DFT results

r²SCAN predicts that CdZn3O4 (space group P-43m) has a reciprocal of the direction-averaged inverse hole effective mass of 0.401 m_e.
PBEsol predicts that Cs₂Li₂HfSe₄ (space group C222) has a reciprocal of the direction-averaged inverse hole effective mass of 0.975 m_e, a GH of 10.93 GPa, an E_VRH of 26.99 GPa, a Poisson's ratio (Hill) of 0.234, a longitudinal sound speed in the polycrystalline material of 2.602 km/s and a polycrystalline transverse sound velocity of 1.532 km/s.
LDA gives Ba₂SiGeSe₆ (space group C2) a reciprocal of the direction-averaged inverse hole effective mass of 0.432 m_e.
r²SCAN+rVV10 gives SrGe₂Br₆ (space group C2/m) a reciprocal of the direction-averaged inverse hole effective mass of 1.163 m_e.
r²SCAN gives YAl₂B₂N₅ (space group Imm2) a reciprocal of the direction-averaged inverse hole effective mass of 1.563 m_e.
r²SCAN gives Ag₂Al₂TeSe₃ (space group C2) a reciprocal of the direction-averaged inverse hole effective mass of 0.424 m_e, a largest normal-mode wavenumber at the simulation cell's Brillouin-zone center of 353.4 cm-1 and a ΔE_mix vs. I4̄2d AgAlTe₂ and I4̄2d AgAlSe₂ of 10.11 meV atom⁻¹.
PBEsol predicts that Ba₂SrS₃ (space group P3̄m1) has a reciprocal of the direction-averaged inverse hole effective mass of 0.540 m_e, a GH of 28.10 GPa, an E_VRH of 70.62 GPa, an elastic constant C11 of 82.73 GPa and an elastic constant C12 of 26.56 GPa.
r²SCAN gives ordered Sn₀.₈Ge₀.₂Te (space group I4) a reciprocal of the direction-averaged inverse hole effective mass of 0.115 m_e.